DFT results

tetragonal MgLa2 (I4/mmm, tetragonal) by r²SCAN => site moments (Mg) -0.07 μB, site moments (La) 0.21 μB
Rb2KCrH6 (Fm-3m) by r²SCAN => volume 16.2 Å³ per atom